Calculated properties

| Compound | Space group | expt. | Functional | Result |
|---|---|---|---|---|
| β-tin Ge | I41/amd | Ge (diamond, Fd-3m): density 5.35 g/cm³ (293 K) | DFT (LDA) | ρ 6.721 g cm⁻³; mean nearest-neighbor separation 2.633 Å; unit cell dimension a 5.079 Å; c-axis length 2.782 Å; avg. NN distance at the Ge site (6 neighbors) 2.683 Å |
| ordered Cd₀.₇₅Hg₀.₂₅Se | No. 6 | - | PBE+D3(BJ) | average volume per atom 28.9 Å³ per atom |